DFT results

Task: estimate the DFT (r2SCAN) result for a (331)-oriented Heusler GaVCo₂ surface.
Answer: surface energy σ 2.71 J/m^2

Task: estimate the DFT (r2SCAN) result for a (101̄2)-oriented trigonal GaFeTeO₆ surface (space group P3̄1c).
Answer: surface energy σ 1.01 J/m^2

Task: estimate the r2SCAN+rVV10 result for the (0001) facet of rhombohedral indium selenide (In₃Se₄) (space group R3̄m).
Answer: surface energy σ 0.13 J/m^2

Task: estimate the DFT (PBEsol) result for a (112)-oriented tetragonal Zn₈RhSi₇Sb₁₆ surface (space group I4̄).
Answer: surface energy σ 0.60 J/m^2

Task: estimate the DFT (r2SCAN) result for a (010)-oriented monoclinic Mg-Au-Zn compound Mg₃Au₆Zn surface (space group P2₁/m).
Answer: surface energy σ 0.90 J/m^2

Q: What does RPBE give for the (110) facet of monoclinic palladium boride (Pd₁₆B₃) (space group C2/c)?
A: The surface energy σ is 1.28 J/m^2.

Task: estimate the DFT (r2SCAN) result for the (010) facet of triclinic lithium niobium oxide (Li₈Nb₂O₉) (space group P1̄).
Answer: surface energy σ 0.99 J/m^2

Task: estimate the DFT (r2SCAN) result for a (211)-oriented cubic strontium hexaboride surface (space group Pm3̄m).
Answer: surface energy σ 2.40 J/m^2

Task: estimate the DFT (r2SCAN) result for a (211)-oriented orthorhombic Zr-Mo-Mn compound ZrMoMn surface (space group Imma).
Answer: surface energy σ 2.33 J/m^2

Q: What does DFT (r2SCAN) give for a (101)-oriented tetragonal diiron boride surface?
A: The surface energy σ is 2.63 J/m^2.

Task: estimate the DFT (r2SCAN) result for a (110)-oriented cubic copper tantalum telluride surface (space group P4̄3m).
Answer: surface energy σ 0.53 J/m^2

Q: What does DFT (r2SCAN) give for a (131)-oriented orthorhombic Ti₃AsN surface (space group Cmcm)?
A: The surface energy σ is 1.76 J/m^2.

Q: What does DFT (r2SCAN) give for the (101) facet of monoclinic zirconium tantalum carbide (ZrTa₅C₅) (space group C2/m)?
A: The surface energy σ is 1.99 J/m^2.

Q: What does r2SCAN+rVV10 give for the (202̄1) facet of hexagonal tantalum rhenium silicide (TaReSi) (space group P6̄2m)?
A: The surface energy σ is 2.63 J/m^2.

Q: What does r2SCAN+rVV10 give for a (110)-oriented cubic Cu-Au compound Cu₇Au surface (space group Fm3̄m)?
A: The surface energy σ is 1.96 J/m^2.

Task: estimate the DFT (r2SCAN) result for the (111) surface of Er2(SeO3)3 (space group P-1).
Answer: surface energy σ 0.32 J/m^2